DFT results

1. PtRu5 in P-3m1: MACE-MPA-0 (machine-learned potential) incompressibility 305 GPa